At the HSE06 level, Zr in an interstitial position in c-elemental silicon (charge +1, spin 3/2, about Td symmetry, nucleus: Si with 4 Si at 2.35 to 2.36 Å, 5.96 Å from the atom with the most spin, mean of 12 alike) (remark: the isotropic part lacks core polarization) shows a ²⁹Si Fermi contact term of -3.51 MHz and a ²⁹Si dipolar hyperfine coupling T (A∥ = a_iso + 2T) of -0.24 MHz.